Computed values

Q: What does TASK give for Cs2TeI4 (I4/mmm)?
A: The m_e* is 0.87 mₑ.

Q: What does DFT (PBEsol) give for a neutral Mg vacancy (11-fold site) in Mg8Au3Bi2 (Cmmm) (26-atom cell)?
A: The density of electronic states g(E) within roughly 0.4 eV on either side of the Fermi level is 0.328 states/eV per atom.